Calculated properties

Within rev-vdW-DF2, the bond-breaking step that turns adsorbed CH3C(CH2)NCCHN into adsorbed CH3C(CH)NCCHN plus hydrogen adatom on Co/Si-terminated CoSi2(110) (remark: not checked against measurements) is found to have a reaction energy relative to isolated adsorbed species, without coadsorbate interactions of -0.07 eV.
Within HSE06 on r²SCAN geometries, a Zn atom (bonded to 4 O; 2.76 Å from the defect) at an O vacancy (charge +2; the missing O was bonded to 1 Ga and 3 Zn; nearest metals Zn at 2.0 Å, Zn at 2.5 Å, Zn at 2.8 Å, Zn at 2.8 Å and Ga at 3.0 Å) in amorphous 1:3:6 indium-gallium-zinc oxide (remark: such values missed their lab check; a learned potential made the glass; includes a lasting rearrangement of the glass) is found to have a QCC C_Q for Zn-67 of 25.1 MHz.
Within r²SCAN ΔSCF on r²SCAN+rVV10 geometries, a surface N atom (bonded to 5 Ta, and to Hf of the adsorbate; 0.5 Å below the adsorbate-free surface's top heavy atom) beside intact adsorbed HfI4 on clean cubic TaN(100) in a distorted geometry (coverage 0.65 per nm²) (remark: its lab check passed, but had no case like this; the thin slab distorts; the surface is metastable, as it has a lower form; the slab is probably too thin, so it may be 0.4 eV off) is found to have a N 1s core-level binding energy relative to EF (calibrated against one experimental peak) of 398.20 eV, a N 1s relative binding energy (substrate line set to zero) of -0.22 eV, an initial-state contribution to the N 1s core-level shift relative to the substrate peak of -0.23 eV and a N 1s final-state shift vs. the substrate line of 0.01 eV.
the reaction CoCl2* → CoCl* + Cl* on Al/Co-terminated CoAl(110) precovered with 17.6 Co per nm² (0.91 nm² cell) was studied in harmonic transition-state theory on rev-vdW-DF2 (remark: this method missed its lab check on clean surfaces' barriers; it may split as it lands; the barrier may be too high, as the path starts above the reactants' lowest state), where its 200 °C forward rate constant, log10(k/s⁻¹) equals 9.2, its 300 °C forward rate constant, log10(k/s⁻¹) equals 9.8 and its 400 °C forward rate constant, log10(k/s⁻¹) equals 10.2.
Within optB88-vdW//rev-vdW-DF2, adsorbed SiH3CH3 splitting into adsorbed CH3 and adsorbed SiH3 on the Si-terminated (10-12) facet of NbSi2, precovered with 3.9 N(CH3)2 nm⁻² (1.53 nm² cell) (remark: the same calculation in rev-vdW-DF2 missed its lab check on clean surfaces' barriers; an adsorbed state may be short-lived; the surface itself rearranges; the layer rearranges into a higher form than its reference, and a lower one may exist) is found to have an activation energy (Ea) relative to the adsorbed reactant state of 2.36 eV.
The ligand transfer F* + GeCl4 → Cl* + GeFCl3, which hands Cl to a top Zn atom (originally bonded to 5 F) on ZnF2 (110) surface (1.65 nm² cell) was studied in transition-state theory on HSE06-D3(BJ)//r²SCAN+rVV10 (remark: r2SCAN+rVV10 missed its lab check on barriers; the products lie above the transition state), where its log10 of the rate in s⁻¹ at which a free site reacts over the barrier with the gas at 1 Torr, 150 °C equals 2.7, its log10 of the rate in s⁻¹ at which a free site reacts over the barrier with the gas at 1 Torr, 250 °C equals 2.3, its log10 of the rate in s⁻¹ at which a free site reacts over the barrier with the gas at 1 Torr, 350 °C equals 2.1, its log10 of the rate coefficient in s⁻¹ for crossing the activation barrier from the adsorbed state, 150 °C equals 5.6, its log10 of the rate coefficient in s⁻¹ for crossing the activation barrier from the adsorbed state, 250 °C equals 6.8 and its log10 of the rate coefficient in s⁻¹ for crossing the activation barrier from the adsorbed state, 350 °C equals 7.6.
The O-Si pair (O_As–Si_Ga) in GaAs (charge +2, Cs symmetry, local vibrational mode: the 2nd highest of 4) was studied in r²SCAN, where its change in harmonic wavenumber when the defect's silicon-28 atom is replaced by silicon-30 equals -10.7 1/cm and its Δω_harm (¹⁶O → ¹⁸O at the defect O) equals -1.4 1/cm.
Within rev-vdW-DF2, an ordered monolayer of the phosphonic acid C4H11O3P (R-PO(OH)2 → RPO3* + H2, R = butyl) on unmodified silver (111) (4.63 molecules per nm², 1 per cell) (remark: this kind of calculation missed its lab check) is found to have a d_SAM (top uncoated-surface atom to top adsorbate atom, excl. H) of 6.8 Å.
The reaction O-SiHCl(OH)* + H2O → O-SiH(OH)2* + HCl (co-reactant's ligand exchange; following O-H* + SiHCl3 → O-SiHCl2* + HCl and then O-SiHCl2* + H2O → O-SiHCl(OH)* + HCl; the grafted Si is bonded to one O of the surface) on α-cristobalite SiO2(101) with 4.9 single silanols per nm² (1.63 nm² cell) was studied in RPBE//r²SCAN+rVV10 (remark: not checked against measurements), where its adsorption energy E_ads of the reactant (negative = exothermic) equals -0.38 eV, its E_rxn (non-interacting reactants to non-interacting products) equals -0.01 eV, its overall reaction energy at the most favourable site found (isolated reactants → isolated products) equals -0.05 eV, its pre-desorption reaction energy E_rxn (vs. separated reactants) equals -0.11 eV and its desorption energy of the gas-phase product equals 0.09 eV.
the reaction Cu(P(CH3)3)(acac)* → Cu(CH3C(O)CHC(CH2)O)(P(CH3)3)* + H* on Al-terminated θ-CuAl2(001) precovered with 21.9 Cu per nm² (1.83 nm² cell, acac: acetylacetonate) was studied in harmonic transition-state theory on rev-vdW-DF2 (remark: this method missed its lab check on clean surfaces' barriers; the surface itself rearranges; counts from the reactant's rearranged layer; the top may be too high, as its layer is in a higher form than the reactant's; the layer is metastable; may be too fast, as any rise to the separated fragments isn't counted), where its log10 of the reactive sticking coefficient at 300 °C equals 0.0.
Within HSE06, the Ca-Cu pair (Ca_Al–Cu_i) in corundum (Al2O3) (charge +2, spin 1, about C1 symmetry, nucleus: O with 4 Al at 1.90 to 2.13 Å and 1 Cu at 1.92 Å, 1.92 Å from the atom with the most spin) is found to have a ¹⁷O A-tensor eigenvalue of smallest magnitude of -4.48 MHz, a ¹⁷O A-tensor eigenvalue of intermediate magnitude of -4.59 MHz, a largest-magnitude principal value of the ¹⁷O hyperfine tensor of -49.8 MHz and a core correction A1c to the ¹⁷O Fermi-contact hyperfine coupling of 11.9 MHz.
interstitial hydrogen in amorphous indium hafnium oxide (In:Hf = 5:1) was studied in HISS (remark: a learned potential made the glass; not checked against measurements), where its standard deviation across sites of the minimum activation energy for a single proton jump to another O, in the +1 charge state equals 0.32 eV.
Within r²SCAN, a Zn atom (bonded to 4 O; 2.47 Å from the defect) at an O vacancy (charge 0; the missing O was bonded to 2 In and 2 Zn; nearest metals In at 1.6 Å, Zn at 1.8 Å, In at 2.3 Å, Zn at 2.5 Å and Zn at 3.4 Å) in amorphous In-Ga-Zn oxide (In:Ga:Zn = 2:1:3) (remark: such values missed their lab check; a learned potential made the glass) is found to have a QCC C_Q for Zn-67 of 29.8 MHz and an electric field gradient asymmetry parameter of 0.25.
The Al-Lu pair (Al_Hf–Lu_Hf) in monoclinic HfO2 (charge -1, spin 1/2, about C1 symmetry, nucleus: O with 1 Al at 1.89 Å, 1 Hf at 2.14 Å and 1 Lu at 2.57 Å, with the most spin) was studied in HSE06 (remark: this charge is never the stable one), where its ¹⁷O hyperfine coupling (Axx + Ayy + Azz)/3 equals -55.5 MHz, its ¹⁷O dipolar hyperfine coupling T (A∥ = a_iso + 2T) equals -88.5 MHz, its ¹⁷O CQ equals -9.67 MHz, its asymmetry parameter η equals 0.63, its Voronoi spin population of the atom equals 0.564 electrons and its atomic s spin population ρs (PAW sphere) equals 0.011 electrons.
the transition state of the gas-phase abstraction Ni(Me-amd)2 + H → Ni(CH3NC(CH2)NCH3)(Me-amd) + H2 (doublet path; Me-amd: N,N'-dimethylacetamidinate) was studied in ωB97X-D3(BJ), where its unsigned imaginary frequency νi equals 1508 1/cm, its net Hirshfeld charge on the first reactant moiety equals 0.01 e and its net spin population (α − β) on the first reactant moiety equals 0.56.
the aqueous equilibrium [In(H2O)6]³⁺ + CN⁻ ⇌ [In(CN)(H2O)5]²⁺ + H2O (ligand, in any protonation state: cyanide) was studied in LC-ωPBE-D3(BJ)/SMD//B3LYP-D4 with no outer waters (remark: the same calculation in ωB97M-V/SMD missed its lab check; the method's mean absolute error on like measurements is 10.4 log units), where its log K for binding at 25 °C equals 16.6.
An In atom (bonded to 5 O; 3.00 Å from the defect) at an O vacancy (charge +2; the missing O was bonded to 1 In, 1 Ga and 1 Zn; nearest metals Zn at 2.3 Å, In at 2.4 Å, Ga at 2.6 Å, In at 3.0 Å and In at 3.2 Å) in amorphous 2:3:1 indium-gallium-zinc oxide was studied in LAK on r²SCAN geometries (remark: such values missed their lab check, which had only other elements; a learned potential made the glass; includes a lasting rearrangement of the glass; the sign means little, as η is near 1), where its ¹¹⁵In quadrupolar coupling constant C_Q equals 117 MHz.
Within LAK on r²SCAN geometries, InGaZnO4 (space group R3m) doped with 1.4×10²¹ cm⁻³ B on 11.1% of the In sites (crystal with Ga and Zn in separate layers, periodic array of neutral dopants, at the undoped r2SCAN lattice, site symmetry m, no spin-orbit coupling) (remark: not checked against measurements; another form is close in energy, and other methods may prefer it) is found to have a ratio of free-carrier concentration in the host bands to dopant concentration of 0.00.
Co incorporated on the Mg sublattice in ordered Mg0.125Zn0.875Se (#216) (an ordered alloy) was studied in DD-RSH-CAM, where its r_min(Co–Se), charge state q = 0 equals 2.47 Å and its Δr(Co) from the lattice site, q = 0 equals 0.00 Å.
an interstitial S atom beneath the Rh(100) surface (1.7 S atoms/nm², most stable site 2.15 to 4.3 Å deep) was studied in rev-vdW-DF2, where its height of the sulfur atom over the uppermost atoms of the pristine surface equals -2.76 Å, its closest sulfur–rhodium contact distance equals 2.12 Å and its S Bader charge equals -0.17 e.
Within optB88-vdW on rev-vdW-DF2 geometries, an ordered monolayer of the phosphonic acid C11H23O3P (R-PO(OH)2 → RPO3H* + H*, R = undec-10-enyl, H* on a surface anion) on clean wz-ZnO(10-10) surface (2.39 molecules per nm², 2 per cell) (remark: not checked against measurements; protons moved, so the layer isn't quite the equation's product) is found to have a monolayer formation energy per molecule from the uncoated substrate and the vapor (negative values favorable) of -4.39 eV.
gaseous Cr(CO)4(N2) (name: tetracarbonyl(dinitrogen)chromium) was studied in binary-encounter-Bethe (BEB) theory on Hartree-Fock orbitals with an ωB97M-V threshold (remark: not checked against measurements; its ionization threshold is unsure), where its Maxwellian-averaged ionization rate coefficient at an electron temperature of 2 eV equals 4.8e-16 m³/s, its Maxwellian-averaged ionization rate coefficient at an electron temperature of 3 eV equals 2.8e-15 m³/s, its Maxwellian-averaged ionization rate coefficient at an electron temperature of 5 eV equals 1.6e-14 m³/s and its Maxwellian-averaged ionization rate coefficient at an electron temperature of 10 eV equals 8.8e-14 m³/s.
Within rev-vdW-DF2//r²SCAN+rVV10, C2H4 adsorbed on bare MgO(100) (coverage 0.71 per nm², intact) is found to have an adsorbate binding energy Eb (more negative = stronger binding) of -0.23 eV.
Cr on Ge's site in diamond-cubic Ge (Fd-3m) (at the measured lattice, charge 0, spin 1, about Td symmetry, nucleus: Ge with 4 Ge at 2.45 Å, 7.97 Å from the atom with the most spin, mean of 12 alike) was studied in DD-PBE0 on HSE06 geometries (remark: may be spin-contaminated; the isotropic part lacks core polarization), where its a_iso(⁷³Ge) equals 0.76 MHz and its anisotropic ⁷³Ge hyperfine coupling constant b (A∥ = a + 2b) equals 0.20 MHz.
polar orthorhombic (Pca21) Hf0.5Zr0.5O2 with Y on 6.25% of the cation sites and Ta on 6.25% of the cation sites ((001) film at 0% biaxial strain, one quasi-random Hf14Zr14Y2Ta2O64 cell, uniform polarization reversal with the polar and spacer layers swapping roles) was studied in r²SCAN (remark: not checked against measurements), where its polarisation switching barrier equals 51.4 meV per formula unit, its relative energy of the reversed state (initial state = 0, dopants not redistributed) equals -2.6 meV per formula unit and its spontaneous polarisation along c, taken as half the switched charge equals 51.0 μC/cm2.
Within PBEsol ΔSCF on r²SCAN+rVV10 geometries, a surface Ru atom (bonded to 6 Al and 4 Ru, and to C and Co of the adsorbate; level with the adsorbate-free surface's top heavy atom) beside intact adsorbed dicobalt hexacarbonyl tert-butylacetylene on bare, unpassivated (110) RuAl (coverage 1.00 per nm²) (remark: its lab check passed, but had no case like this; partly dissociated, with a bond stretched by over 18%; its calibration, in a metal, may not carry over; at best metastable, as a reacted form is lower) is found to have a Ru 3d5/2 core-level binding energy relative to EF (calibrated against one experimental peak) of 278.96 eV.
Within harmonic transition-state theory on r²SCAN+rVV10//rev-vdW-DF2, the reaction Ti(CH3)2(Cp)* → Ti(CH3)2* + (Cp)* on Si/Ti-terminated C54-TiSi2(131) (axes a < b < c) (remark: the same calculation in rev-vdW-DF2 missed its lab check on barriers; a much lower path may exist; DFT didn't follow the whole path) is found to have a 200 °C forward rate constant, log10(k/s⁻¹) of -0.5, a 300 °C forward rate constant, log10(k/s⁻¹) of 2.0, a 400 °C forward rate constant, log10(k/s⁻¹) of 3.7 and a log10 of the reverse rate constant in s⁻¹ at 300 °C, per site at unit coverages of -2.8.
Within HSE06 on r²SCAN+rVV10 geometries, polar orthorhombic (Pca21) ZrO2 with La on 6.25% of the cation sites, Sc on 6.25% of the cation sites and compensating vacancies on 3.12% of the O sites (stress-free, one quasi-random Zr28La2Sc2O62 cell) (remark: not checked against measurements; a more distorted form of the stress-free polar phase is lower) is found to have a calculated Eg (counting any defect levels) of 4.91 eV.
Within r²SCAN-D4//ωB97X-D3(BJ), gaseous Zr(NHMe)(NMe2)3 (name: tris(dimethylamido)(methylamido)zirconium) (remark: not checked against measurements; the ion is at best metastable) is found to have an adiabatic electron affinity of -0.30 eV and a VDE (anion) of 0.44 eV.
An In atom (neighbours O at 2.12, 2.18, 2.19, 2.26, 2.31 and 2.46 Å; nearest metal In at 3.40 Å; 4.68 Å from the defect) at an O vacancy with one H 2.6 Å away (charge 0; as H on metal; the missing O was bonded to 3 In; the metals nearest to the vacant site are In at 2.0 Å, In at 2.1 Å, In at 2.3 Å, Zn at 3.3 Å and Zn at 3.3 Å) in amorphous In-Zn oxide (In:Zn = 5:1) was studied in HSE06 on r²SCAN geometries (remark: not checked against measurements; a learned potential made the glass; it may ionize in a larger cell; this method's Ga and In couplings were 30 to 70% too small in two measured radicals; the isotropic part lacks core polarization; this form is never the stable one in HSE06), where its Fermi contact term for ¹¹⁵In equals 94.0 MHz, its principal ¹¹⁵In hyperfine coupling constant of least magnitude equals 93.0 MHz, its ¹¹⁵In hyperfine coupling tensor principal component (intermediate in magnitude) equals 93.0 MHz and its principal value of A(¹¹⁵In) with the largest magnitude equals 97.0 MHz.
Within r²SCAN, Pd at an interstitial site in CuAu-I ordered In0.5Ga0.5As (#115) (an ordered alloy, in the lowest form on its migration path) (remark: a rival form or path lies close; not checked against measurements) is found to have a lowest principal elastic dipole moment at charge 0 (positive sign: defect expands the lattice) of 1.9 eV, a median of the three elastic dipole tensor eigenvalues for the defect with charge 0 (positive when the crystal tends to expand) of 2.8 eV and a P1 in the 0 charge state (elastic dipole principal values ordered P1 ≥ P2 ≥ P3, positive for dilatation of the crystal) of 4.9 eV.
An isolated 1.13 nm thick (112) slab of NbAs (#109) (10 atomic layers, unlike faces with the top one Nb-terminated, with 3.2 O atoms/nm² adsorbed in an ordered layer on the top face, 300 K, current along [1-10], by projection on atomic spheres) was studied in r²SCAN (remark: magnetic here, unlike the bulk, perhaps spuriously; functionals differ widely on its moments; very sensitive to the Fermi level), where its G_layer/G_total (ballistic, layer 6 from the top, As) equals 1.7 %, its G_layer/G_total (ballistic, layer 7 from the top, Nb) equals 13.7 %, its G_layer/G_total (ballistic, layer 8 from the top, As) equals 1.6 %, its G_layer/G_total (ballistic, layer 9 from the top, Nb) equals 26.5 % and its G_layer/G_total (ballistic, layer 10 from the top, As) equals 2.7 %.